Simulation summary

| compound | system | theory | remark | result |
|---|---|---|---|---|
| AlN glass | reaction Al-N + HF → Al-F + H-N of one molecule with one Al-N bond, at one 1.9 Å bond picked as typical, with the attacked Al bonded to 4 N, and the leaving N to 4 Al at angles of 112°, 116° and 121° to the bond, in the product | r2SCAN+rVV10 | a learned potential made the glass; other bonds change too; the molecule falls apart with no barrier; the attacked bond doesn't fully break | Bader effective charge of the Al being attacked 2.42 e; Bader charge q(N) of the leaving atom -2.09 e; q_Bader(F of the molecule) -0.94 e; AIM charge on the hydrogen atom being transferred 0.40 e |
| amorphous Al2O3 | reaction Al-O + H2 → Al-H + H-O of one molecule with one Al-O bond, at one 1.72 Å bond picked for a low transition state, with the attacked Al bonded to 4 O, and the leaving O to 3 Al at angles of 127° and 148° to the bond, before the molecule comes | r2SCAN+rVV10 | a learned potential made the glass | Bader effective charge of the Al being attacked 2.48 e; Bader charge q(O) of the leaving atom -1.66 e |